First-principles data

Formula; Space group; System; Theory; Remark; Result
quartz (silica); P3221; nearest-neighbor Ga_{Si}–Zr_{Si} pair, net magnetization 2 μB (q = +1), 1 μB (q = 0), metastable geometry for q = +1; HSE; the same atoms are lower as another defect; "transition level above valence band (+1/0) 0.16 eV; transition level below conduction band (+1/0) 7.67 eV"
N on O's site in amorphous In-Ga oxide (In:Ga = 1:5); -; at an O site originally bonded to Ga at 1.84 Å, Ga at 1.85 Å, Ga at 2.14 Å; HSE; "a learned potential made the glass; not checked against measurements, and a related check on crystals missed; one site in one model"; transition level above valence band (+1/-1) 2.36 eV
monoclinic HfO2; P21/c; Al on Hf's site next to Al on Hf's site, net spin 2 μB at charge +2 and 1 μB at charge +1; HSE; "the same atoms are lower as another defect; the host itself traps this carrier about as well"; "transition level above valence band (+2/+1) 0.37 eV; transition level below conduction band (+2/+1) 5.35 eV"
rhombohedral LaAlO3; R-3c; Ti on Al's site, net spin 0 μB at charge +1 and 1 μB at charge 0; HISS; this method missed its lab check; "transition level above valence band (+1/0) 4.27 eV; transition level below conduction band (+1/0) 1.89 eV"
rhombohedral Bi3SbTe6; R-3m; C_{Te}, ordered alloy, Wyckoff 6c, site NN: 3 Bi, d_avg = 3.07 Å; DD-RSH-CAM; "a lower state may be missing; spin-orbit coupling matters here, and is left out; this method missed its lab check"; "transition level above valence band (-1/-2) 0.16 eV; transition level below conduction band (-1/-2) 0.41 eV"
beta-silicon carbide; -; Fe_{Si}, net spin moment: 4 μB for charge 0, 5 μB for charge -1; HSE; -; "transition level above valence band (0/-1) 0.97 eV; transition level below conduction band (0/-1) 1.26 eV"
corundum (alumina); -; nearest-neighbor N_{O}–Si_{Al} pair, lowest-energy configuration for each charge state; r²SCAN; not checked against measurements; "transition level above valence band (0/-2) 6.52 eV; pressure coefficient of the transition level's height above the valence band (0/-2) 41 meV/GPa; pressure coefficient of the transition level's depth below the conduction band (0/-2) 9 meV/GPa"
cubic Zn4SeS3; P-43m; Mo_{i}, ordered alloy; HSE; "a lower state may be missing; less sure for a partly filled d or f shell; the host's gap may be too narrow; this method missed its lab check"; "transition level above valence band (+3/+2) 0.73 eV; transition level below conduction band (+3/+2) 2.30 eV; transition level above valence band (+2/+1) 1.63 eV; transition level below conduction band (+2/+1) 1.41 eV; transition level above valence band (+1/0) 2.55 eV; transition level below conduction band (+1/0) 0.49 eV"
cubic MgZn7Se8; F-43m; Bi_{Zn}, ordered-alloy cell, site 4b, Se coordination number 4, mean interatomic distance to these Se atoms 2.47 Å; r2SCAN with HSE06 band edges + a polaron self-interaction correction; "spin-orbit coupling matters here, and is left out; the host's gap may be too narrow"; "transition level above valence band (+1/0) 1.98 eV; transition level below conduction band (+1/0) 0.52 eV"
GaAlSb2; P-4m2; Sr on Ga's site, an ordered alloy; DD-RSH-CAM; "spin-orbit coupling matters here, and is left out; may be too deep; this method missed its lab check"; "transition level above valence band (0/-1) 0.22 eV; transition level below conduction band (0/-1) 0.95 eV"
bixbyite yttrium oxide; -; N_{O}, net spin moment: 1 μB for charge +2, 0 μB for charge +1; DD-r2SCAN; "one charge is never the lowest (negative U); the spin is unsure"; "transition level above valence band (+2/+1) 2.79 eV; transition level below conduction band (+2/+1) 4.02 eV"
tetragonal MgZnSe2; P-4m2; Er_{Zn}, ordered alloy; HSE06 + a hydrogenic model with r2SCAN's band mass; "the host's gap may be too narrow; this method missed its lab check; 4f levels left out"; "transition level above valence band (+1/0) 2.90 eV; transition level below conduction band (+1/0) 0.04 eV"